DFT results

GeSi3O8 (space group Cmmm) by rigid-ion Morse (force field) → energy relative to the Immm order -0.985 meV/atom
Hf2TiN3 (space group C2/c) by rVV10 (remark: doubtful: it includes the strain energy of another functional's geometry) → energy relative to the Immm order -0.723 meV/atom